DFT results

Compound	Space group	Method	Volume [Å³ per atom]
sodium tin tribromide (NaSnBr₃)	R3̄	r²SCAN+rVV10	32.6